DFT results

r²SCAN+rVV10 predicts that I₁₀ThTl₆ (P1̄) has a net magnetization of 0.00 Bohr magnetons per atom.
r²SCAN predicts that AgCdF₅ (C2/c) (spin-restricted) has a V/N of 16.1 Å³ per atom.
r²SCAN+U predicts that Mg₃O₄V (Cmmm) has a net magnetization of 0.00 Bohr magnetons per atom.
r²SCAN+U gives Mg₄NiO₅ (I4/m) a maximum local magnetic moment of 1.68 μ_B, a magnetic polarization J of 0.00 T and an energy by which FM order is favored over the best competing order of -47 meV per magnetic atom.
r²SCAN+U gives Be₂O₁₂Ti₅ (P2/m) a V/N of 10.0 Å³ per atom.
Experimentally, CuI (γ, zincblende, F-43m) has a band gap of 3.12 eV (direct). vdW-DF-cx gives copper iodide (CuI) (Cm) a theoretical E_g of 0.31 eV.
r²SCAN+rVV10 predicts that MgMn₄Te₅ (I4̄) has a net magnetization of 0.00 Bohr magnetons per atom.
r²SCAN gives Cu₂O₁₀P₂U (C2/m) a V/N of 13.1 Å³ per atom.